Computed values

At the DD-r2SCAN level, the complex formed by a vacant aluminum site and a hafnium dopant on an aluminum site in theta-Al2O3 (ground-state structure at each charge state q) (remark: the supercell may bias an open shell's anisotropy; not checked against measurements) shows a minimum eigenvalue of the elastic dipole tensor P(q = -1), electron chemical potential at the VBM (positive for a defect that expands the host) of -4.2 eV, an intermediate principal value of the elastic dipole tensor (positive = expansive) for charge state -1, Fermi level at the VBM of 14.2 eV and a largest principal value of the elastic dipole tensor in charge state -1 with the Fermi level at the VBM (positive for lattice expansion) of 20.5 eV.
At the DD-r2SCAN level, the complex formed by a germanium dopant on a gallium site and a cadmium dopant on a gallium site in alpha-GaN (ground-state structure at each charge state q) (remark: not checked against measurements) shows a lowest eigenvalue of the elastic dipole tensor in charge state 0 (positive for lattice expansion) of 8.6 eV, an intermediate eigenvalue of the elastic dipole tensor in charge state 0 (positive for lattice expansion) of 9.0 eV and a largest eigenvalue of the defect force-dipole tensor at charge 0 (positive when the defect expands the lattice) of 10.1 eV.
According to DD-r2SCAN, the complex formed by a barium dopant on a hafnium site and a barium dopant on a hafnium site in monoclinic HfO2 (ground-state structure at each charge state q) (remark: not checked against measurements) has a minimum eigenvalue of the elastic dipole tensor P(q = -4), electron chemical potential at the VBM (positive for a defect that expands the host) of 13.9 eV, an intermediate principal value of the elastic dipole tensor (positive = expansive) for charge state -4, Fermi level at the VBM of 46.9 eV and a largest principal value of the elastic dipole tensor in charge state -4 with the Fermi level at the VBM (positive for lattice expansion) of 51.5 eV.
At the DD-r2SCAN level, Si on Al's site next to Y on Al's site in wurtzite AlN (P63mc) (in its lowest form at each charge) (remark: not checked against measurements) shows a minimum eigenvalue of the elastic dipole tensor P(q = -1), electron chemical potential at the VBM (positive for a defect that expands the host) of 12.1 eV, an intermediate principal value of the elastic dipole tensor (positive = expansive) for charge state -1, Fermi level at the VBM of 19.5 eV and a largest principal value of the elastic dipole tensor in charge state -1 with the Fermi level at the VBM (positive for lattice expansion) of 27.9 eV.